HfZrSiO6 (P3m1, #156); vdW-DF-cx (remark: doubtful); hole mass (harmonic mean over directions): 1.353 m_e
CsLaZr2O6 (Amm2, #38), uniaxial strain ∥ [010]: -3%, transverse dimensions constant; GGA-PBE; hole mass (harmonic mean over directions): 1.409 m_e; energy relative to the unstrained cell: 10.65 meV/atom; uniaxial stress, positive in tension: -7.800 GPa
Sr2HfSnO6 (I4/m, #87); GGA-PBE (remark: doubtful); hole mass (harmonic mean over directions): 2.198 m_e
BaSrMgTeO6 (F-43m); GGA-PBEsol (remark: doubtful); hole mass (harmonic mean over directions): 1.121 m_e
Bi3ScO6 (P3m1); r²SCAN (remark: doubtful); hole mass (harmonic mean over directions): 0.679 m_e
Sn3Ge2SiN8 (Pm, #6); AM05 (remark: doubtful); hole mass (harmonic mean over directions): 3.545 m_e
Li2Cu2NCl (Immm, #71), (010) in-plane biaxial strain of +1.5%; GGA-PBEsol (remark: doubtful); hole mass (harmonic mean over directions): 1.373 m_e
Sr2BiTaO6 (Pmm2), at 2 GPa; GGA-PBEsol (remark: doubtful); hole mass (harmonic mean over directions): 1.188 m_e
WMo3S6Se2 (Cm, #8), 1.5 GPa; GFN1-xTB (tight binding) (remark: doubtful: it relaxed to a cell whose proportions differ from the given one's by over 8%); hole mass (harmonic mean over directions): 0.838 m_e
orthorhombic La2Ti2O7 (Cmc21, #36), +1.2% [010]/[100] shear strain; LDA (remark: doubtful); hole mass (harmonic mean over directions): 3.886 m_e
K2TaVO6 (Fm-3m, #225); PBE+U (remark: doubtful); hole mass (harmonic mean over directions): 1.417 m_e
Ruddlesden-Popper Sr2SnO4 (I4/mmm, #139), under biaxial strain of +2% in the (100) plane, other dimensions fixed; PBE+D3; hole mass (harmonic mean over directions): 1.394 m_e
In2GaAl5N8 (P3m1), -1.6% biaxial strain in the (0001) plane; GGA-PBE; hole mass (harmonic mean over directions): 0.759 m_e; energy relative to the unstrained cell: 7.261 meV/atom; mean in-plane stress, positive in tension: -6.053 GPa
MgCdZnTe3 (P3m1, #156), (0001) in-plane biaxial strain of +1%; GGA-PBEsol; hole mass (harmonic mean over directions): 0.210 m_e
Si2N2O (Cmc21), -1.2% biaxial strain in the (010) plane; GGA-PBEsol (remark: doubtful); hole mass (harmonic mean over directions): 2.734 m_e
HfO2 (Pbcn, #60); r2SCAN+rVV10 (remark: doubtful); hole mass (harmonic mean over directions): 2.941 m_e
GaAlO3 (R3c, #161), 2.5 GPa; GGA-PBEsol; hole mass (harmonic mean over directions): 1.495 m_e
Sn2Ge2SeTe3 (Cm), -1% uniaxial strain along [001]; GGA-PBEsol (remark: doubtful: the gap is so narrow that the bands may be inverted); hole mass (harmonic mean over directions): 0.289 m_e
YCl3 (P63/m); r²SCAN (remark: doubtful); hole mass (harmonic mean over directions): 1.254 m_e
RbAgI2 (P-3m1); r²SCAN; hole mass (harmonic mean over directions): 0.892 m_e
ordered InSe0.5S0.5 (Pm, #6), (001) in-plane biaxial strain of -2.4%; PBE+D3(BJ); hole mass (harmonic mean over directions): 0.258 m_e; energy relative to the unstrained cell: 8.732 meV/atom; mean in-plane stress, positive in tension: -2.146 GPa
BiAlO3 (R3m, #160), (0001) in-plane biaxial strain of +1%; LDA; hole mass (harmonic mean over directions): 1.387 m_e; energy relative to the unstrained cell: 2.880 meV/atom; mean in-plane stress, positive in tension: 4.212 GPa
InGaAl2N4 (P3m1); GGA-PBEsol; hole mass (harmonic mean over directions): 0.652 m_e
SiO2 (P6222); vdW-DF2 (remark: doubtful); hole mass (harmonic mean over directions): 3.323 m_e
GeSi2O6 (C2, #5), -1.2% uniaxial strain parallel to [001]; GGA-PBEsol (remark: doubtful); hole mass (harmonic mean over directions): 3.239 m_e
SnCO4 (C2/m); GGA-PBE (remark: doubtful); hole mass (harmonic mean over directions): 2.202 m_e
Ca2MgZn3O6 (R3, #146); GGA-PBE (remark: doubtful); hole mass (harmonic mean over directions): 0.912 m_e
MgGeSn2N4 (C2, #5), +1.5% [001]/[010] shear strain; PBE+D3 (remark: doubtful: the cell isn't fully relaxed); hole mass (harmonic mean over directions): 0.804 m_e; energy relative to the unstrained cell: 0.380 meV/atom; shear stress: 0.525 GPa
Hf3GeO8 (P-4m2, #115), 12 GPa; GGA-PBEsol; hole mass (harmonic mean over directions): 1.225 m_e
Cd2ZnTe3 (Cm, #8), -1% uniaxial strain parallel to [001]; GGA-PBE; hole mass (harmonic mean over directions): 0.156 m_e; energy relative to the unstrained cell: 0.532 meV/atom; uniaxial stress, positive in tension: -0.434 GPa
Ba2ZrPbO6 (P4/mmm, #123); WC (remark: doubtful); hole mass (harmonic mean over directions): 1.193 m_e
ordered HfS1.75Se0.25 (R3m, #160); optB88-vdW; hole mass (harmonic mean over directions): 0.478 m_e